With r2SCAN+rVV10, we obtain for Na2Ga2GeSe6 [Fdd2] a 11 component of the elastic stiffness tensor in Voigt notation of 57.0 GPa, a 12 component of the elastic stiffness tensor in Voigt notation of 18.9 GPa, a 13 component of the elastic stiffness tensor in Voigt notation of 26.7 GPa, a 22 component of the elastic stiffness tensor in Voigt notation of 47.0 GPa, a 23 component of the elastic stiffness tensor in Voigt notation of 15.1 GPa and a 33 component of the elastic stiffness tensor in Voigt notation of 32.2 GPa.

With r²SCAN, we obtain for Ca2MgPd2 [Immm] a 44 component of the elastic stiffness tensor in Voigt notation of 19.5 GPa, a 55 component of the elastic stiffness tensor in Voigt notation of 27.1 GPa and a 66 component of the elastic stiffness tensor in Voigt notation of 30.4 GPa.

With r2SCAN+rVV10, we obtain for CsPdH [Cmcm] a 11 component of the elastic stiffness tensor in Voigt notation of 41.2 GPa, a 12 component of the elastic stiffness tensor in Voigt notation of 15.0 GPa, a 13 component of the elastic stiffness tensor in Voigt notation of 8.3 GPa, a 22 component of the elastic stiffness tensor in Voigt notation of 24.3 GPa, a 23 component of the elastic stiffness tensor in Voigt notation of 8.8 GPa and a 33 component of the elastic stiffness tensor in Voigt notation of 68.4 GPa.

With r2SCAN+rVV10, we obtain for Cs2Hg3I8·H2O [Cm] a 44 component of the elastic stiffness tensor in Voigt notation of 4.4 GPa, a 55 component of the elastic stiffness tensor in Voigt notation of 5.1 GPa, a 66 component of the elastic stiffness tensor in Voigt notation of 7.3 GPa, a 15 component of the elastic stiffness tensor in Voigt notation of 1.3 GPa, a 25 component of the elastic stiffness tensor in Voigt notation of -2.4 GPa and a 35 component of the elastic stiffness tensor in Voigt notation of 0.8 GPa.